Computed values

ordered In0.6Ga0.4P0.2As0.8 (R3m, #160), (11-20) face, 6.3 Å film by vdW-DF (remark: doubtful: it includes the strain energy of another functional's geometry) → surface energy 0.53 J/m2
platinum ditelluride (P-3m1, #164), (10-10) face, 14.0 Å film by PBE+D3(BJ)-ATM → surface energy 0.85 J/m2